DFT results

LAK on r2SCAN geometries predicts that an H atom (neighbours Zn at 1.60 Å (which has 2 O), Zn at 1.71 Å (4 O); nearest O at 2.57 and 2.73 Å) at an O vacancy with one H 3.0 Å away (charge -1; as H on metal; the missing O was bonded to 1 In and 2 Zn; the metals nearest to the vacant site are In at 1.5 Å, Zn at 1.7 Å, Zn at 2.6 Å, Ga at 3.1 Å and Zn at 3.1 Å) in amorphous In-Ga-Zn oxide (In:Ga:Zn = 1:1:4) (remark: such values missed their lab check, which had only other elements; a learned potential made the glass; metals trap two of the electrons, and in HSE06 such forms are almost never as stable as charge +1) has a quadrupole coupling C_Q of ²H of 0.077 MHz and a field-gradient asymmetry η of 0.30.